Calculated properties

Compound; Space group; System; Method; Remark; Result; experiment
orthorhombic RhGe; No. 62; -; DFT-r2SCAN; -; "ε2 at 3 eV excluding the intraband (Drude) term 14; ε2 at 5 eV excluding the intraband (Drude) term 12"; -
Ca2AuZn3; Fmmm; -; DFT-r2SCAN; -; "Drude plasma energy ħΩ_p 5.17 eV; square root of the mean-square Fermi velocity 7.14 ×10⁵ m/s; product of electrical resistivity ρ and carrier mean free path λ 14.4 ×10⁻¹⁶ Ω m²; minimum plasma frequency 4.95 eV; Drude plasma energy (maximum over directions) 5.44 eV; resistivity–mean free path product along the best axis 13.1 ×10⁻¹⁶ Ω m²"; -
CuZn4(TeO3)4Cl2; P-1; -; DFT-r2SCAN; -; electron effective mass at 3° from the a axis 13 m₀; -
orthorhombic Zr4GeN2; No. 63; -; DFT-r2SCAN; -; "N 2p orbital occupancy per atom 4.1; N 2p-band center vs. EF (occupied states) -5.03 eV"; -
Ba2InBiSb; P21/m; 121Sb Mössbauer spectrum; r2SCAN+rVV10; -; "Sb Mössbauer isomer shift with respect to InSb 0.84 mm/s; e²qQ for Sb -8.80 mm/s; principal EFG component Vzz at the Sb site 20.1 ×10²¹ V/m²; quadrupole asymmetry parameter for antimony 0.04"; -
tetragonal Rb2CaCuBr6; No. 123; -; r2SCAN+rVV10; -; mean atomic volume 31.5 Å³ per atom; -
tetragonal CrCo5Al4; No. 123; -; DFT-r2SCAN; -; formation enthalpy -0.39 eV per atom; -
triclinic KNa2P3O6N3H3·2H2O; No. 2; -; DFT-r2SCAN; -; "elastic constant C11 51.0 GPa; elastic constant C12 21.0 GPa; elastic constant C13 21.6 GPa; elastic constant C22 62.6 GPa; elastic constant C23 23.4 GPa; elastic constant C33 62.6 GPa"; -
NbBr2Cl2; Immm; -; r2SCAN+rVV10; -; "minimum niobium–chlorine bond distance d_min 2.31 Å; minimum niobium–bromine bond distance d_min 2.57 Å"; -
orthorhombic Ag2In; No. 63; -; DFT-r2SCAN; -; "Ag 4d orbital occupancy per atom 9.8; Ag 4d-band center vs. EF (occupied states) -5.10 eV; In 5s orbital occupancy per atom 1.3; In 5s-band center vs. EF (occupied states) -5.82 eV; In 5p orbital occupancy per atom 2.5; In 5p-band center vs. EF (occupied states) -3.38 eV"; -
Bi6UO12; R-3; -; DFT-r2SCAN; -; "average QTAIM atomic volume of Bi 19.7 Å^3; average QTAIM atomic volume of U 14.3 Å^3; average QTAIM atomic volume of O 15.0 Å^3"; -
Cs3AsCl6; P21/c; -; r2SCAN+rVV10; -; "hole effective mass perpendicular to the ab plane 1.9 m₀; b-axis hole mass mh,b 2.2 m₀; hole mass along the a-axis 2.4 m₀"; -
tetragonal BaScBi; No. 139; -; r2SCAN+rVV10; -; "reflectance dip wavelength 740 nm; R_min at the reflectivity dip 30 %"; -
Tl3CaCu2F9; C2; -; r2SCAN+U; -; "hull distance 22 meV per atom; ρ_calc 6.92 g/cm3; formation energy with SOC -2.339 eV per atom"; -
SrV3O7; Pmmn; -; r2SCAN+U; -; "average QTAIM atomic volume of Sr 17.1 Å^3; average QTAIM atomic volume of V 8.0 Å^3; average QTAIM atomic volume of O 15.5 Å^3"; -
hexagonal La5ZnPb3; No. 193; -; DFT-r2SCAN; metallic, and in good metals electrons carry most of the heat; "B/G 2.29; longitudinal acoustic velocity 3.12 km s⁻¹; shear sound velocity 1.64 km s⁻¹; mean sound speed 1.83 km s⁻¹; ΘD 171 K; minimum lattice thermal conductivity 0.35 W/m·K"; -
monoclinic Pb2OsO6; No. 14; -; DFT-r2SCAN; -; "Pb 6s orbital occupancy per atom 1.7; Pb 6s-band center vs. EF (occupied states) -6.16 eV; Pb 6p orbital occupancy per atom 0.8; Pb 6p-band center vs. EF (occupied states) -4.30 eV; Os 5d orbital occupancy per atom 4.8; Os 5d-band center vs. EF (occupied states) -6.17 eV"; -
AuSnTe; Pmn21; -; r2SCAN+rVV10; -; "elastic constant C44 18.7 GPa; elastic constant C55 15.1 GPa; elastic constant C66 13.5 GPa"; -
tetragonal Ba2Pd4ZnAs3; No. 115; -; DFT-r2SCAN; -; "minimum palladium–arsenic bond distance d_min 2.56 Å; minimum palladium–zinc bond distance d_min 2.56 Å; minimum barium–palladium bond distance d_min 3.41 Å"; -
orthorhombic Th2Co2Au; No. 65; -; DFT-r2SCAN; -; worst-axis resistivity scaling figure of merit ρ0 × λ 19.0 ×10⁻¹⁶ Ω m²; -
tetragonal CaRu2Ga2B; No. 123; -; DFT-r2SCAN; -; "B 2p orbital occupancy per atom 2.3; B 2p-band center vs. EF (occupied states) -3.68 eV"; -
orthorhombic GaCmO3; No. 62; -; DFT-r2SCAN; -; Cm spin moment magnitude (with SOC) 6.22 Bohr magnetons; -
MgRhPuO6; P-31c; -; DFT-r2SCAN; -; energy offset ΔE to the next same-spin valence band 0.11 eV; -
tetragonal Y5Ir2Sb; No. 140; -; DFT-r2SCAN; -; "CIE 1976 lightness 74; CIELAB a* 0.00; CIELAB b* (+ yellow, − blue) 3; CIELAB chroma C* 3"; -
orthorhombic RbZnScF6; No. 74; -; DFT-HSE06; -; calculated band-gap energy 6.97 eV; -
trigonal RbMgInBr6; No. 163; -; r2SCAN+rVV10; -; "electron DOS mass mde 0.79 m₀; conduction-band effective DOS at 300 K 1.8e+19 cm^-3; spacing of the two lowest CBs 0.06 eV; effective mass (holes) 4.2 m₀; hole DOS effective mass 14 m₀; valence band effective density of states Nv at 300 K 1.4e+21 cm^-3"; -
tetragonal Ca2GaSn2; No. 127; -; DFT-r2SCAN; -; calculated band-gap energy 0.00 eV; -
orthorhombic Ba3GaAs3; No. 62; -; r2SCAN+rVV10; -; "shear modulus G 21.2 GPa; E-modulus 54.4 GPa; Poisson coefficient 0.28; ρ_calc 5.17 g/cm3; bulk modulus −V(∂P/∂V) 41.2 GPa; A^U 0.36"; Ba3GaAs3 (orthorhombic): density 5.17 g/cm³ (200 K, calculated from X-ray cell)
Ni2In-type MnFeGe; -; -; DFT-r2SCAN; -; "principal EFG component Vzz at the Mn site 2.23 ×10²¹ V/m²; quadrupole asymmetry parameter for manganese 0.00; unsigned quadrupole coupling constant (QCC) of Mn 17.8 MHz; highest pure quadrupole resonance frequency of manganese 5.34 MHz; principal EFG component Vzz at the Fe site -3.96 ×10²¹ V/m²; quadrupole asymmetry parameter for iron 0.00"; -
Nb4As3; Cmcm; -; DFT-r2SCAN; -; mean imaginary part of the interband dielectric function from 800 to 2500 nm 45; -
monoclinic Ag2Cu3Cl8; No. 12; -; r2SCAN+U; -; "mean atoms-in-molecules (AIM) charge on Ag 0.65 e; mean atoms-in-molecules (AIM) charge on Cu 1.01 e; mean atoms-in-molecules (AIM) charge on Cl -0.54 e"; -
triclinic MgMn4O4F6; No. 1; -; DFT-HSE06; -; max abs(m) in Mn atomic spheres 3.31 Bohr magnetons; -